Sn4NiLu (space group Cmmm), r2SCAN cell and atomic positions, with b > c > a / r2SCAN + Boltzmann transport with a constant mean free path (remark: this method missed its lab check; a component's sign depends on the scattering that is assumed; the bands' parts of the mean Hall coefficient nearly cancel, so unequal scattering could change even its sign; so anisotropic that a polycrystal's value can lie far from the mean) / low-field Hall coefficient R0 for H ∥ a at T = 295 K 1.50 ×10⁻¹⁰ m³/C / ordinary RH at 295 K (H ∥ b, low-field limit, negative if electron-like) 0.263 ×10⁻¹⁰ m³/C / RH (ordinary, B → 0, B ∥ c, T = 295 K, negative if electron-like) 5.54 ×10⁻¹⁰ m³/C / direction-averaged initial slope dρ_H/dB of the ordinary Hall resistivity at 295 K (negative if electron-like) 2.44 ×10⁻¹⁰ m³/C
short-circuited Au(001)/BaTiO3(001)/Au(001) capacitor with a tetragonal P4mm film, 16 cation planes thick, ending in TiO2 below and BaO above, fcc Au strained to fit the film, abrupt single-domain model, polarized toward the top interface, planes counted from the interface that the polarization points away from / r2SCAN+rVV10 (remark: not checked against measurements) / average Bader charge of the cations in cation plane 1 2.24 e / average Bader charge of the cations in cation plane 2 1.57 e / average Bader charge of the cations in cation plane 3 2.29 e / average Bader charge of the cations in cation plane 4 1.56 e / average Bader charge of the cations in cation plane 5 2.30 e / average Bader charge of the cations in cation plane 6 1.56 e
titanium monoaluminide (space group P4/mmm), freestanding [001]-oriented nanowire, 0.78 nm in diameter,, indices of the four-atom cell, 12 atoms per repeat, as Al6Ti6 / PBEsol on rescaled r2SCAN geometries (remark: this method missed its lab check on elements' work functions) / Φ 3.47 eV
isolated Ir atom on 2×1-reconstructed Si(100) with each dimer atom capped by one Cl, including reactive configurations with the surface / r2SCAN+rVV10 (remark: this method missed its lab check; an atom lies within the surface; it reacts with the surface, and a lower structure may well be missing) / adatom binding energy Eb, free-atom reference (positive = bound) 5.93 eV
sapphire (aluminum(III) oxide), Sn_Al, charge 0, spin 1/2, about C3 symmetry, nucleus: Sn with 6 O at 2.07 to 2.21 Å, part of the defect and with the most spin / r2SCAN on HSE06 geometries (remark: this charge is never the stable one; the isotropic part lacks core polarization) / a_iso(¹¹⁹Sn) -26187 MHz / A_dip(¹¹⁹Sn) (A∥ = A_iso + 2A_dip) -66.9 MHz
adsorbate-free W (110) facet, surface W atom (bonded to 10 W, and to Ta of the adsorbate; level with the adsorbate-free surface's top heavy atom) beside reacted TaCl5 (split into Cl4Ta (on W) and Cl (on W)), surface coverage 0.88 nm⁻² / r2SCAN ΔSCF on r2SCAN+rVV10 geometries (remark: its lab check passed, but had no case like this; other products may be lower) / W 4f7/2 binding energy (referenced to the Fermi level, calibrated to one measured line) 30.92 eV / EB(W 4f7/2) − EB(substrate W 4f7/2) -0.47 eV / initial-state term of ΔEB(W 4f7/2) relative to the substrate line -0.45 eV / W 4f7/2 final-state shift vs. the substrate line -0.02 eV
N on O's site in amorphous InGaZnO4 of low density (5.53 g/cm³), at an O site originally bonded to Ga at 1.85 Å, Zn at 1.87 Å, Zn at 1.97 Å, Fermi level at the conduction band minimum, against ½N2 and ½O2 / DFT-r2SCAN (remark: a learned potential made the glass; not checked against measurements, and a related check on crystals missed; one site in one model; in a larger cell the conduction band may take its electrons) / formation energy in charge state -1 4.57 eV
SbH + F⁻ channel of DEA to gaseous SbHF / r2SCAN-D4//ωB97X-D3(BJ) (remark: not checked against measurements) / thermodynamic energy threshold E_thr at 0 K 0.92 eV
the gas-phase reaction CF3Cl → CF3 + Cl / ωB97M-V//PBE0-D3(BJ) / bond strength as the dissociation enthalpy at T = 298 K 369.1 kJ mol⁻¹ / ΔrG (298 K, 1 bar) 326 kJ mol⁻¹ / ΔrG (500 K, 1 bar) 297 kJ mol⁻¹ / ΔrG (700 K, 1 bar) 268 kJ mol⁻¹
Rb3Cu8Se6 (space group C2/m), r2SCAN structure, axes b < c < a / DFT-PBEsol / average carrier speed at the Fermi level 2.60 ×10⁵ m/s
α-quartz SiO2(0001) (9.7 geminal silanols per nm²) with adsorbed Si2H6, associative (non-dissociative) adsorption at 0.70 nm⁻² / HSE06-D3//r2SCAN+rVV10 (remark: the same calculation in r2SCAN+rVV10 missed its lab check) / energy of adsorption, negative when adsorption is favorable -0.36 eV
the gas-phase dissociative ionization e⁻ + Ga(CH2SiMe3)Cl2 → Ga(CH2SiMe3)Cl⁺ + Cl + 2 e⁻ / PBE0-D3(BJ)//ωB97X-D3(BJ) (remark: not checked against measurements) / thermodynamic energy threshold E_thr at 0 K 10.89 eV
the reaction Ru(chd)* → Ru* + chd* on Al-terminated RuAl(100) precovered with 9.3 Al per nm², 1.07 nm² cell, chd: 1,3-cyclohexadiene / r2SCAN+rVV10//rev-vdW-DF2 (remark: the same calculation in rev-vdW-DF2 missed its lab check on clean surfaces' barriers; only an estimate, as no saddle converged) / forward activation barrier from the adsorbed reactant 2.24 eV / reverse barrier referenced to the products adsorbed separately 1.28 eV
In-Ga-Zn oxide (amorphous, 1:1:2 metal atomic ratio), In atom (neighbours O at 2.04, 2.11, 2.13, 2.16 and 2.21 Å; nearest metal Ga at 2.99 Å; 4.44 Å from the defect) at an O vacancy (charge +1; the missing O was bonded to 2 Ga and 1 Zn; nearest metals Ga at 1.6 Å, Ga at 2.0 Å, Zn at 2.3 Å, Zn at 3.5 Å and Ga at 3.6 Å) / DFT-r2SCAN (remark: not checked against measurements; a learned potential made the glass; this method's Ga and In couplings were 30 to 70% too small in two measured radicals; the isotropic part lacks core polarization; this form is never the stable one in HSE06) / isotropic hyperfine parameter a for In-115 60.1 MHz / principal hyperfine parameter Aii of ¹¹⁵In (smallest in magnitude) 58.8 MHz / principal value of A(¹¹⁵In) with the second-largest magnitude 59.1 MHz / principal value of A(¹¹⁵In) with the largest magnitude 62.6 MHz
hexafluorobutadiene adsorbed on bare monoclinic HfO2(-111), coverage 0.76 per nm², reacted: split into C4F5 (on Hf and O) and F (on Hf), 1 C-F bond opened / HSE06-D3//r2SCAN+rVV10 (remark: not checked against measurements; other products may be lower) / reactive adsorption energy E_ads vs. gas-phase adsorbate (more negative = stronger binding) -2.77 eV
germanium, Sn_Ge, neutral charge state / DFT-PBEsol (remark: the host's gap nearly or wholly closes in this functional) / isotropic on-site force constant of Sn 10.8 eV/Å²